DFT results

Compound; Method; Remark; Segregation energy relative to the most stable site in bulk Mo (negative = favourable) [eV]
F diffusion along the Σ9 (114)[1-10] symmetric tilt grain boundary in bcc Mo; RPBE; the same calculation in r2SCAN missed its lab check; -2.52